DFT results

Q: What does r2SCAN meta-GGA give for a Pd-for-Si substitution (Pd_Si) in sinoite (disilicon dinitride oxide) (1 in 24) (remark: doubtful: the cell isn't fully relaxed)?
A: The substitution energy is 9.51 eV.

Q: What does MS1 give for a Mg-for-Li substitution (Mg_Li) in lithium indium diphosphate (LiInP2O7) in P21 (1 in 6)?
A: The net spin magnetic moment per cell is 1 μB and the maximum local spin moment is 0.502 μB.

Q: What does GGA-PBEsol give for PtNi3Ge4 in Pm?
A: The bulk modulus is 157 GPa.

Q: What does HSE06 hybrid DFT give for the (10-11) face of Cu2SnP2 in P-3m1 (8.8 Å film)?
A: The density of electronic states g(E) within roughly 0.2 eV on either side of the Fermi level is 0.319 states/eV per atom.